First-principles data

tetragonal Sc2TaFe [No. 99] by DFT (r2SCAN) -> net spin moment 0.37 μB/atom
Mo4Mn2Al3C3 [C2/c] by DFT (r2SCAN) -> net spin moment 0.44 μB/atom